Ga₃AlP₂SbAs in P1, no. 1 by rSCAN (remark: doubtful: it includes the strain energy of another functional's geometry) → energy relative to the composition-weighted average of Ga₃AlP₂Sb₂ and Ga₃AlP₂As₂ in their Pm forms 11.71 meV per atom